DFT results

CsTiF5 (Immm)
functional: r²SCAN
density: 3.80 g/cm³
cohesive energy: 4.95 eV/atom

Cs2BiSbO4 (C2)
functional: r²SCAN+rVV10
density: 5.91 g/cm³
energy above competing phases: 0 meV/atom
cohesive energy: 3.88 eV/atom

Rb₂NiVCl₆ (Fm-3m)
functional: GGA-PBE
density: 3.36 g/cm³
cohesive energy: 3.36 eV/atom
states at Fermi level: 0.87 per eV per atom

HoCuF₄ (Cmmm)
functional: r²SCAN+rVV10
density: 6.43 g/cm³
energy above competing phases: 213 meV/atom

La₂Th₄Pb₂C (I4/mmm)
functional: r²SCAN+rVV10
density: 10.56 g/cm³
energy above competing phases: 198 meV/atom
cohesive energy: 5.61 eV/atom
states at Fermi level: 1.17 per eV per atom

NiMn₂F₆ (C2/m)
functional: r²SCAN+U
density: 4.51 g/cm³
energy above competing phases: 32 meV/atom

KLiMn₂O₄ (Cmcm)
functional: r²SCAN+U+rVV10
density: 4.20 g/cm³
energy above competing phases: 21 meV/atom

RbCuCl3 (P21/c)
functional: r²SCAN+rVV10
density: 3.39 g/cm³
energy above competing phases: 22 meV/atom
cohesive energy: 3.21 eV/atom